First-principles data

Compound & Symmetry & System & Method & Remark & Result & measured \\
\hline
Ca24PdSn3O32 & Amm2 & (122) surface & r²SCAN & may be polar & surface formation energy 1.21 J/m2 & - \\
BeZnS2 & P41212 & - & r²SCAN+rVV10 & - & volume per atom 17.4 A^3/atom & - \\
LiInSiTe4 & P2221 & - & r²SCAN+rVV10 & - & elastic shear modulus 11 GPa; E-modulus 30 GPa & - \\
Ba4HfTi3O12 & I4mm & (112) surface & r²SCAN & - & surface formation energy 1.12 J/m2 & - \\
Tl8Mo3O24Se & P1 & - & r²SCAN & - & volume per atom 13.2 A^3/atom & - \\
Bi2Mn(TeO6)(SeO4)2 & P-31c & - & r²SCAN+rVV10 & - & elastic shear modulus 28 GPa; E-modulus 69 GPa & - \\
Ta7Ni3O20 & Cmmm & - & r²SCAN & - & bulk modulus 217 GPa & - \\
cubic CuFe2O4 & Fd-3m & - & r²SCAN & the magnetic order is undecided & magnetic moment 0.14 μ_B/atom & saturation moment per atom = 0.186 μB (inverse spinel) \\
Rb4CaCl6 & R-3c & - & HSE & - & calculated Eg^dir 6.45 eV & - \\
SnCaCs2Br6 & P21/c & (211) facet & r²SCAN+rVV10 & - & surface formation energy 0.26 J/m2 & - \\
SnHgAg2Se2S2 & C2 & - & r²SCAN+rVV10 & - & D_calc 6.11 g/cm^3; energy above the convex hull of competing phases 29 meV/atom; cohesive energy per atom 3.04 eV atom⁻¹ & - \\
In3K2RbO6 & P-3m1 & - & r²SCAN & - & D_calc 5.64 g/cm^3; energy above the convex hull of competing phases 0 meV/atom; cohesive energy per atom 4.01 eV atom⁻¹ & - \\
Magnéli phase Ti6O11 & - & - & r²SCAN+U & the crystal is unstable & decomposition energy per O2 released 7.78 eV per molecule & - \\
Ce2SrO4 & Pnma & neutral vacant strontium site, Sr-rich limit & r²SCAN & - & defect formation enthalpy ΔHf 0.86 eV & - \\
Al3Be3Dy4As9 & P-3m1 & - & DD-RSH-CAM & 4f levels left out & calculated excess of the smallest direct bandgap over the fundamental bandgap at the DD-RSH-CAM level 0.02 eV & - \\
C17H23 & P-3 & - & r²SCAN+rVV10 & - & ΔEf -0.16 eV atom⁻¹ & - \\
BeHfN2 & Cm & - & r²SCAN & - & volume per atom 10.7 A^3/atom & - \\
NbTiAgO5 & P21/m & (011) facet, on: cation & r²SCAN & - & adsorption energy for NH3 bound to a cationic metal or metalloid centre -1.05 eV & - \\
half-Heusler PtMgSb & - & (111) facet & r²SCAN & on the Mg side of (111), nearest to Pt & Ea(H2(g) dissociative adsorption, r2SCAN) 0.42 eV; transition-state (TS) energy for H2 splitting at the r2SCAN level 0.42 eV; r2SCAN dissociative adsorption energy of H2 (adjacent fragments) -0.61 eV & - \\
ThB4O8 & Pnma & (110) facet & r²SCAN & - & surface formation energy 0.97 J/m2 & - \\
RuNiMo2 & Pmmn & (101) facet, spin polarisation off & r²SCAN & - & work function 4.22 eV & - \\
Al2Y2SrGe2Te3 & Cm & (011) facet & r²SCAN+rVV10 & - & surface formation energy 0.71 J/m2 & - \\
Pd4SiSb7 & R3 & - & r²SCAN & - & volume per atom 22.4 A^3/atom & - \\
NaTa2N3 & P63/mmc & - & r²SCAN & - & elastic shear modulus 111 GPa; E-modulus 278 GPa & - \\
W2Ta2O11 & R-3m & - & r²SCAN+D4 & - & magnetic moment 0.00 μ_B/atom & - \\
RbAlGeO4 & P31c & - & HSE & - & calculated Eg^dir 5.69 eV & - \\
Fe7Rh2Al & P4/mmm & - & r²SCAN & - & magnetic moment 2.02 μ_B/atom & - \\
Th5BaN6 & C2/m & - & r²SCAN & - & ΔEf -1.58 eV atom⁻¹ & - \\
IrSr3O6 & Ia-3 & - & a learned potential, on slabs that it relaxed and DFT didn't & - & area-weighted surface energy of the Wulff shape (MLIP-relaxed slabs, no DFT relaxation) 0.51 J/m2; fractional contribution of the dominant facet family to the Wulff surface area, using MLFF-relaxed rather than DFT-relaxed slabs 100 %; Wulff shape flatness (MLIP-relaxed slabs, no DFT relaxation) 1; Wulff shape elongation (MLIP-relaxed slabs, no DFT relaxation) 1; Wulff shape sphericity (MLIP-relaxed slabs, no DFT relaxation) 0.85 & - \\
Ti3Ba2O8 & Pmmn & - & the study of doping limits (r²SCAN, against HSE06's band edges) & - & E_CBM − E_pin for n-type doping -0.38 eV & - \\
Sn4LiSe8 & C2/m & (100) facet & r²SCAN & - & surface formation energy 0.25 J/m2 & - \\
Li3Pr2B3O9 & P21/c & (11-1) facet & r²SCAN & - & surface formation energy 0.91 J/m2 & - \\